Computed values

Within evGW0@r2SCAN, GeBi2Sb2Se7 (space group P-3m1) is found to have a calculated band gap E_g of 0.45 eV.
Within hybrid DFT (HSE06), TlAgMnSnI6 (space group R3) is found to have a calculated band gap E_g of 2.48 eV.